{"formula": "TiWNb2C4", "sg": "#156", "xc": "r²SCAN", "mean density of states in a window of roughly ±0.2 eV centred on EF [states/eV per atom]": 0.526}